Calculations on trigonal Cl6IrKNa in P-31c, No. 163 with r2SCAN+rVV10 yield an in-plane (ab) hole effective mass of 7.8 m0 and a hole effective mass along [001] of 33 m0.
Calculations on AgMnH2Cl8 in C2/m with r2SCAN+U+rVV10 yield a hole effective mass along [001] of 1.5 m0, a hole eff. mass (b direction) of 9.5 m0 and a m*h,a of 11 m0.
Calculations on orthorhombic AgNdSSe2Sr in Cmcm, No. 63 with r2SCAN+rVV10 yield a m*h,a of 0.66 m0, a hole effective mass along [001] of 0.91 m0 and a hole eff. mass (b direction) of 0.99 m0.
With DFT-r2SCAN, we obtain for orthorhombic Ac2InO7Sb in Imma, No. 74 a m*h,a of 0.72 m0, a hole eff. mass (b direction) of 1.6 m0 and a hole effective mass along [001] of 2.9 m0.
Calculations on orthorhombic F3Sb in Imm2, No. 44 with r2SCAN+rVV10 yield a hole effective mass along [001] of 3.1 m0, a m*h,a of 3.7 m0 and a hole eff. mass (b direction) of 4.8 m0.
With r2SCAN+U, we obtain for triclinic CoK2O8Si3 in P1, No. 1 a hole effective mass mh* at 17° from the b* axis of 32 m0 and a mh* (17° from c) of 41 m0.
With r2SCAN+rVV10, we obtain for tetragonal Br6Rb2Sn in I4/m, No. 87 an in-plane (ab) hole effective mass of 1.5 m0 and a hole effective mass along [001] of 1.7 m0.
Calculations on Gd3ScO6 in R-3 with DFT-r2SCAN yield an in-plane (ab) hole effective mass of 6.6 m0 and a hole effective mass along [001] of 7.0 m0.
With r2SCAN+rVV10, we obtain for monoclinic Ba2BrCClN2 in Cm, No. 8 an effective hole mass along a direction tilted 3° from the normal to the b–c plane of 7.6 m0, a hole eff. mass (b direction) of 8.4 m0 and a mh* (3° from c) of 36 m0.
Calculations on orthorhombic Ag5S4Sb in Immm, No. 71 with DFT-r2SCAN yield a m*h,a of 0.18 m0, a hole eff. mass (b direction) of 0.21 m0 and a hole effective mass along [001] of 20 m0.
With r2SCAN+U+rVV10, we obtain for Rb2WI2Br4 in I4/mmm an in-plane (ab) hole effective mass of 3.2 m0 and a hole effective mass along [001] of 1.1 m0.
With r2SCAN+rVV10, we obtain for C7H10N2O in Pca21 a hole eff. mass (b direction) of 3.1 m0, a m*h,a of 4.2 m0 and a hole effective mass along [001] of 5.9 m0.